fluorinated (10-10) facet of wurtzite-phase ZnO carrying 11.9 F per square nanometre, ligand transfer F* + B(OCH3)3 → OCH3* + BF(OCH3)2, which hands OCH3 to a top Zn atom (originally bonded to 4 F and 1 O), periodic surface cell, 1.34 nm² in area by r2SCAN+rVV10 (remark: the surface is metastable, as it has a lower form) → qTS(F) of the reacting atom (Bader) -0.86 e, qTS(B) of the reacting atom (Bader) 2.44 e, qTS(O) of the reacting atom (Bader) -1.19 e
(100) HfF4, ligand transfer F* + AlCl(CH3)2 → CH3* + AlFCl(CH3), which hands CH3 to a top Hf atom (originally bonded to 6 F; already with 2 CH3 in place of as many F), periodic surface cell, 1.52 nm² in area by r2SCAN+rVV10 → qTS(F) of the reacting atom (Bader) -0.84 e, qTS(Al) of the reacting atom (Bader) 2.51 e, qTS(C) of the reacting atom (Bader) -0.65 e